formula & theory & Cu-S distance to the leaving ligand in the reactant [Å] & total Wiberg-Mayer bond order to the leaving ligand & relaxed force constant of the bond that breaks [N/m] & Bader charge on the leaving ligand in the reactant [e] & electronic dissociation energy to unrelaxed fragments [kJ/mol] \\
\hline
the gas-phase reaction CuCp(SMe2) → CuCp + Me2S & PBE0-D3(BJ) & 2.123 & 0.48 & 156 & 0.12 & 174 \\